First-principles data

Within BEEF-vdW, Pd4HfCa3 (P4/mmm, No. 123) (remark: doubtful) is found to have a density of states within about 0.4 eV of the Fermi level of 0.518 states/eV per atom. The (010) facet of BiScSe3 (P21/m, No. 11) (3.9 Å thick) was studied in r2SCAN, where its calculated smallest direct gap equals 2.104 eV. A neutral Al-on-Nb antisite in YNb2Al4 (I4/mmm) (28-atom cell) was studied in HSE06 (remark: doubtful: the average over energy may be far from the value at the Fermi level itself, and can even change the other way), where its density of states within about 0.4 eV of the Fermi level equals 0.428 states/eV per atom. Within r2SCAN, CuPt3Mn (Cmcm, No. 63) (remark: not the ground state) is found to have a density of states within about 0.2 eV of the Fermi level of 0.697 states/eV per atom, a spin polarisation near the Fermi level of 14.82 % and a largest spin moment on one atom of 4.054 μB. The (010) surface of Fe2CoNi3 (Cmmm) (10.4 Å film) was studied in MACE-MPA-0 (machine-learned potential), where its surface energy equals 2.6 J/m2. Li substituting for Ag (site 4 of 4) in Sr2Ag5Al3 (C222) (1 in 15) was studied in PBEsol, where its density of states within about 0.4 eV of the Fermi level equals 0.362 states/eV per atom. Within r2SCAN, a neutral P vacancy (6-fold site) in Sc3Ni4P4 (C2/m) (33-atom cell) is found to have a density of states within about 0.4 eV of the Fermi level of 0.386 states/eV per atom. Within PBEsol, the (11-20) facet of RhRb2F6 (P-3m1, No. 164) (8.8 Å thick) is found to have a density of states within about 0.2 eV of the Fermi level of 0.824 states/eV per atom, a spin polarisation near the Fermi level of -96.10 % and a largest spin moment on one atom of 0.648 μB.